Simulation summary

Compound  Symmetry  Case  Theory  Remark  Isotropic ⁵⁷Fe hyperfine coupling a [MHz]  Axial ⁵⁷Fe hyperfine coupling b (A∥ = a + 2b) [MHz]
wurtzite GaN  P63mc  Fe on Ga's site next to In on Ga's site, charge 0, spin 5/2, about Cs symmetry, nucleus: Fe with 4 N at 1.95 to 1.98 Å, part of the defect and with the most spin  r²SCAN on HSE06 geometries  transition-metal guests' couplings missed their lab check; the orbital term is left out, and may be large  -10.9  -0.10